Simulation summary

Compound	Functional	Remark	Result
gas-phase reaction SiH3(NsBu2) + HF → SiH3F + HNsBu2	PBE0-D3(BJ)	not checked against measurements	298 K reaction enthalpy -78.4 kJ mol⁻¹; ΔS_rxn at 298 K and 1 bar 23 J/(mol K)
gas-phase reaction GeCl3(O2CH) → GeHCl3 + CO2	CCSD(T)//PBE0-D3(BJ)	not checked against measurements	298 K reaction enthalpy -0.6 kJ mol⁻¹